DFT results

Sn4S4Se3Te (Cm), Ga incorporated on the Sn sublattice (site 3 of 3), 1 in 8 by PET-OMat-S+D3(BJ) (machine-learned potential) → substitution energy 0.31 eV